First-principles data

gas-phase dissociative ionization e⁻ + Si(NMe2)(OH) → Si(OH) + NMe2⁺ (rearranged) + 2 e⁻ by r2SCAN-D4//ωB97X-D3(BJ) (remark: not checked against measurements) -> reaction threshold energy from thermochemistry at 0 K 9.77 eV
wurtzite AlN (space group #186), Hf–Zn defect pair (Hf(Al)–Zn(Al)), charge +1, spin 1/2, about Cs symmetry, nucleus: Al with 4 N at 1.87 to 1.90 Å, 1.9 Å from the atom with the most spin, mean of 2 alike by DD-PBE0 on HSE06 geometries -> ²⁷Al CQ 4.94 MHz, atomic spin population (Voronoi partitioning) -0.003 electrons
the reaction Si3H8* → SiH3SiH2SiH2* + H* on Si-terminated TaSi2(10-12) precovered with 3.9 N(CH3)2 per nm², 1.53 nm² cell by r2SCAN+rVV10//rev-vdW-DF2 (remark: the same calculation in rev-vdW-DF2 missed its lab check on clean surfaces' barriers; the surface itself rearranges; the layer rearranges into a higher form than its reference, and a lower one may exist; any barrier to entering the layer is left out) -> apparent activation barrier, referenced to the gas-phase reactant -0.18 eV
reaction Co(iPr-amd)2(g) + 2 SiH2Cl2(g) → CoSi2(s) + 2 CH3CH(CH3)NCCH2(g) + 2 CH3CN(g) + C2H4(g) + 3 H2(g) + 4 HCl(g), iPr-amd: N,N'-diisopropylacetamidinate by RPBE//rev-vdW-DF2 (remark: this method missed its lab check, putting depositions too far uphill) -> reaction energy (electronic) 6.11 eV, reaction Gibbs energy at 200 °C with all gaseous species at partial pressures of 1 bar -1.40 eV, reaction Gibbs energy at 300 °C with all gaseous species at partial pressures of 1 bar -2.73 eV, reaction Gibbs energy at 400 °C with all gaseous species at partial pressures of 1 bar -4.07 eV
substitutional S on the O site near the interface of amorphous SiO₂ on monolayer MoS₂, z = 4.1 Å into a-SiO₂ (z = 0 at interface 2), bonding neighbors: 2 Si by r2SCAN+rVV10 (remark: one site in one model; shallow levels aren't counted) -> stable charge state q for all Fermi levels in the gap of the MoS₂ monolayer 0.00 e
HfO₂(-111) (monoclinic, hydroxylated, 2.3 terminal OH + 2.3 bridging OH + 2.3 H₂O per nm²), N atom (in C4H12NSi; bonded to 2 C and Si, and to Hf of the surface) of the adsorbed product of the step O-H* + SiH2(NEt2)2 → O-SiH2(NEt2)* + HNEt2, θ = 0.76 nm⁻² by r2SCAN ΔSCF on r2SCAN+rVV10 geometries (remark: not checked against measurements; the product may have lower forms) -> N 1s binding energy shift with respect to N bonded to 2 C and Si in vapour-phase SiH2(NEt2)2 -0.02 eV, initial-state part of the N 1s shift (relative to N bonded to 2 C and Si in gaseous SiH2(NEt2)2) 1.18 eV, final-state (screening) part of the N 1s shift (relative to N bonded to 2 C and Si in gaseous SiH2(NEt2)2) -1.20 eV
F on O's site in amorphous Ga-Zn oxide (Ga:Zn = 1:1), at an O site originally bonded to Ga at 1.89 Å, Zn at 1.94 Å, Zn at 1.97 Å, Zn at 2.05 Å by r²SCAN (remark: a learned potential made the glass; not checked against measurements; one site in one model; includes a lasting rearrangement of the glass) -> Fermi level, counted upwards from the conduction band minimum, at which the ion takes two electrons and parts into a neutral O vacancy and a distant ion (charge +1) 0.26 eV
(Zn, Ti) co-doped layered hexagonal AlN with 16.7% Zn and 16.7% Ti on the cation sites, layers held flat, epitaxial constraint: wurtzite-phase (0001), biaxial strain +2%, single quasirandom configuration, Al₃₂Zn₈Ti₈N₄₈ by r2SCAN+rVV10 -> average volume per cation 19.86 Å^3, c/a lattice parameter ratio 1.365, σ∥ (mean in-plane stress, tensile positive) -16.5 GPa
Ta-Al compound TaAl₃ (space group #139), D0₂₂ structure, hydrostatic tension by r²SCAN -> hydrostatic tensile stress at a mean linear strain of 0.8% 3.28 GPa, hydrostatic tensile stress at a mean linear strain of 2% 7.58 GPa, hydrostatic tensile stress at a mean linear strain of 4% 13.3 GPa, hydrostatic tensile stress at a mean linear strain of 6% 17.6 GPa, hydrostatic tensile stress at a mean linear strain of 8% 20.6 GPa, hydrostatic tensile stress at a mean linear strain of 10% 22.7 GPa
amorphous SiO2 with 4.1 OH per nm², etch step (*O)2SiF2 + HF(g) + NH3(g) → (*O)SiF3 + *OH + NH3(g) (HF breaking the Si-O back bond, with NH3 as the proton's relay), at a site where one Si atom starts bonded to F at 1.58, F at 1.58, O at 1.59, O at 1.61 Å, 1.45 nm² cell by RPBE//r2SCAN+rVV10 (remark: not checked against measurements; a better way to the gas may need less; one patch of a glass that a learned potential made; one site of one small amorphous model; the product is barely a minimum; the reference surface relaxed to a lower form; the surface is metastable, as it has a lower form) -> desorption energy of the gaseous reaction product 0.38 eV
C49-TiSi₂(021), Si-terminated, with one Si at 5.4 Å depth replaced by Ag, a shortest, c intermediate, b longest axis by rev-vdW-DF2 (remark: the real surface would probably be partly covered by its own adatoms) -> Ag height above the topmost atoms of the clean surface -5.47 Å, off-site relaxation distance of silver 0.19 Å, distance from the silver atom to its nearest silicon neighbor 2.47 Å, distance from the silver atom to its nearest titanium neighbor 2.67 Å, partial charge on Ag from Bader analysis -0.77 e, maximum host-atom displacement 0.18 Å
beta-Ga₂O₃ (space group #12), Be–H defect pair (Be(Ga)–Hᵢ), charge state 0, at the Ga site coordinated by 4 O at 1.84–1.87 Å by r²SCAN (remark: such values missed their lab check) -> initial-state O 1s core-level binding energy shift relative to the pristine crystal for an atom 1.1 Å from the defect center 1.14 eV, initial-state O 1s core-level binding energy shift relative to the pristine crystal for an atom 1.9 Å from the defect center -0.57 eV, average change in oxygen 1s binding energy from its perfect-crystal value for 2 atoms 2.3 Å from the defect center (initial-state approximation) -0.57 eV, average change in oxygen 1s binding energy from its perfect-crystal value for 2 atoms 2.7 Å from the defect center (initial-state approximation) 0.09 eV, average change in oxygen 1s binding energy from its perfect-crystal value for 2 atoms 3.6 Å from the defect center (initial-state approximation) 0.12 eV, initial-state O 1s core-level binding energy shift relative to the pristine crystal for an atom 3.8 Å from the defect center 0.23 eV
reaction MoCp2Cl2(g) + CH3OH(g) → Mo(s) + 2 CpH(g) + CO(g) + 2 HCl(g) by ωB97M-V with measured sublimation enthalpies (remark: this method missed its lab check) -> ΔHr at 298 K 1.48 eV
aqueous Ga-N scission with HF₂⁻ as the etching species (Ga(OH)₂(H₂O)-NHGa(OH)₂(H₂O) cluster for GaN), plus 3 explicit H2O, etchant conc. 1 M, route beginning with attachment of the incoming group to the metal by r2SCAN-D4/SMD//B3LYP-D4 (remark: this method missed its lab check; includes the metal's uptake of water; the metal may hold too few waters; forms with a further bridge, which can be much lower, were left out) -> G_rel of the 1st intermediate (intact bond, new metal-bound group other than H2O, T = 25 °C, referenced to separated reactants) -33.0 kJ/mol, ΔG(isolated reactants → TS2) at 25 °C (Ga-F formation and 2 H transfers in TS2) -23.2 kJ/mol, G(TS3, Ga-N breaking) − ΣG(isolated reactants) at 25 °C 8.2 kJ/mol
bare (111) face of Al, one impact of a neutral 25 eV Ar atom, normal incidence, aimed 0.1 Å from the topmost Al atom, impact parameters 0.10 Å to top-layer Al and 1.54 Å to Al lying 2.5 Å below the top, slab temperature 0 K, depth measured from the topmost host atom (negative above it) by r2SCAN molecular dynamics (remark: one trajectory, not a mean) -> slab kinetic energy at 1.2 fs 0.00 eV, slab kinetic energy at 7.1 fs 0.00 eV, slab kinetic energy at 13 fs 0.00 eV, slab kinetic energy at 19.1 fs 0.06 eV, slab kinetic energy at 26 fs 5.28 eV, slab kinetic energy at 27.5 fs 9.12 eV
gaseous Sc(OAc)3, name: tris(acetato)scandium by ωB97X-D3(BJ) -> Sc partial atomic charge (Hirshfeld) 0.65 e, Hirshfeld charge on each acetato ligand -0.22 e
C_P-doped InAlP₂ (P-4m2) at 6.25% site fraction, 1.4×10²¹ C/cm³, atomically ordered alloy, neutral dopants on a regular lattice, r2SCAN cell of the dopant-free crystal, SOC off by HSE06 on r2SCAN geometries (remark: this method missed its lab check) -> theoretical ΔEg (undoped host, same hole density, jellium background) 0.011 eV, conductivity effective mass of the undoped host with an equal hole concentration in jellium 0.664 m0, unscreened plasma frequency ħω_p (undoped host, same hole density, compensating jellium) 1.68 eV
MeCpH adsorbed on Si-terminated HfSi(210) (axes b < c < a), MeCpH: 1-methylcyclopentadiene by r2SCAN+rVV10//rev-vdW-DF2 (remark: the same calculation in rev-vdW-DF2 missed its lab check) -> chemisorption or physisorption energy (negative if bound) -1.33 eV, formation energy referenced to gas-phase CH₄ and H₂ 5.98 eV
surface reaction MoOCl₄(ads) + SiI₃(ads) → MoOCl₃(ads) + SiClI₃(ads) on Si-terminated Mo₅Si₃(110) by rev-vdW-DF2 (remark: this method missed its lab check; a much lower path may exist; the path's real top is probably higher; only an estimate, as no saddle converged) -> ETS − EIS, with the reactants adsorbed separately as the initial state 2.79 eV
Pt(CH3)2Cp adsorbed on Pt(111) by rev-vdW-DF2 (remark: an adsorbate's ring lies on the surface, and has nearly left its metal) -> adsorbate net charge from Bader charge analysis 0.32 e, Δφ on adsorption at 1.29 nm² per adsorbate -1.13 eV, upper end of the adsorbate's harmonic vibrational spectrum 3094 1/cm
non-crystalline In-Zn oxide of metal composition In:Zn = 1:5, Zn atom (bonded to 4 O; 2.74 Å from the defect) at interstitial H (charge +1; as a hydroxyl; nearest metals Zn at 2.2 Å, Zn at 2.4 Å, Zn at 2.4 Å, Zn at 2.7 Å and In at 2.7 Å) by LAK on r2SCAN geometries (remark: such values missed their lab check; a learned potential made the glass; includes a lasting rearrangement of the glass) -> C_Q(⁶⁷Zn) 10.8 MHz
amorphous In-Ga oxide (In:Ga = 2:1), Ga atom (bonded to 5 O; to 4 O without the defect; 3.77 Å from the defect) at interstitial H (charge -1; as H on metal; nearest metals Ga at 1.5 Å, In at 2.5 Å, Ga at 2.6 Å, Ga at 3.1 Å and In at 3.4 Å) by r²SCAN (remark: such values missed their lab check; a learned potential made the glass; usually not the lowest form at this charge; includes a lasting rearrangement of the glass) -> NQCC C_Q for Ga-71 18.7 MHz, ηQ 0.10
transition state of the gas-phase ligand exchange WH2Cp2 + Al(N(CH3)2)3 → WH(N(CH3)2)Cp2 + AlH(N(CH3)2)2, reaction path with 2S+1 = 1 by ωB97X-D3(BJ) -> modulus of the imaginary frequency ω‡ 440 1/cm, length of the additional W-Al bond between the two reactants 3.27 Å, Mayer bond order (MBO) of the additional W–Al bond linking the reactants 0.24, total Hirshfeld charge of the reactant 1 fragment 0.36 e
the gas-phase dissociative electron attachment e⁻ + Si(OMe)3(acac) → Si(OMe)2(acac) + OCH3⁻, acac: acetylacetonato by ωB97M-V//ωB97X-D3(BJ) (remark: not checked against measurements) -> reaction threshold energy from thermochemistry at 0 K 1.56 eV